DFT results

r2SCAN+D3(BJ) run on Nb2MoVS8 in Imm2 finished: N(E) within ~0.4 eV of EF = 0.582 states/eV per atom
optPBE-vdW run on SrAu4Sb in F-43m finished: N(E) within ~0.4 eV of EF = 0.368 states/eV per atom
PBEsol run on Mg3Y2Au2 in Cmmm finished: N(E) within ~0.4 eV of EF = 0.586 states/eV per atom, highest Γ-point phonon frequency of the simulation cell = 256.1 cm^-1
PBEsol run on YZrZn in Cmcm, substitutional scandium impurity at the zirconium site (ScZr), on 1 of 12 sublattice sites finished: N(E) within ~0.4 eV of EF = 0.853 states/eV per atom
PBEsol run on CaPd4Al6 in P-6m2 finished: N(E) within ~0.4 eV of EF = 0.356 states/eV per atom
PBEsol run on CoNi3Al2 in P4mm, substitutional zinc impurity at the aluminum site (ZnAl) (next to 4 Co and 4 Ni), on 1 of 8 sublattice sites finished: N(E) within ~0.4 eV of EF = 0.984 states/eV per atom, spin polarisation near the Fermi level = -30.66 %, largest local magnetic moment (spin contribution) = 1.025 μ_B
HSE06 run on Sr2MgRh4As3 in C222, Ag substituting for Rh (site 2 of 3), 1 in 12 finished: N(E) within ~0.4 eV of EF = 0.421 states/eV per atom
HSE06 run on NbVNi in Amm2, substitutional zirconium impurity at the vanadium site (Zr(V)) (site 1 of 3), on 1 of 12 sublattice sites finished: N(E) within ~0.4 eV of EF = 0.736 states/eV per atom
HSE06 run on Zr3V3C in Fd-3m, Bi substituting for V (site 2 of 2), 1 in 12 finished: N(E) within ~0.4 eV of EF = 0.760 states/eV per atom
HISS+SOC run on Ru2B3 in P6_3/mmc, substitutional hafnium impurity at the ruthenium site (HfRu), on 1 of 16 sublattice sites finished: N(E) within ~0.4 eV of EF = 0.142 states/eV per atom
r2SCAN run on ZnPbAsSb in I212121 finished: N(E) within ~0.4 eV of EF = 0.138 states/eV per atom
SG4 run on HfN in P63/mmc, Cl substituting for N, 1 in 16 finished: N(E) within ~0.4 eV of EF = 0.245 states/eV per atom